LiNbO3-type lithium metatantalate, substitutional Ca impurity at the Ta site by r2SCAN → nearest-neighbor Ca-O distance (charge state +1) 2.19 Å, magnitude of the Ca displacement from its lattice site for defect charge +1 0.10 Å, nearest-neighbor Ca-O distance (charge state -2) 2.18 Å, magnitude of the Ca displacement from its lattice site for defect charge -2 0.02 Å, nearest-neighbor Ca-O distance (charge state -3) 2.18 Å, magnitude of the Ca displacement from its lattice site for defect charge -3 0.04 Å
rhombohedral barium metatitanate, substitutional Ca impurity at the Ba site by HSE06 (remark: this charge state isn't settled) → nearest-neighbor Ca-O distance (charge state +4) 2.36 Å, magnitude of the Ca displacement from its lattice site for defect charge +4 0.51 Å